First-principles data

monoclinic SnPtS2Se2 (space group P2/m), isolated sheet, 1 monolayer / DFT-LDA / electron affinity (EA) 5.03 eV
Na2InGa3O6, sheet / GGA-PBEsol (remark: doubtful) / electron affinity (EA) 3.58 eV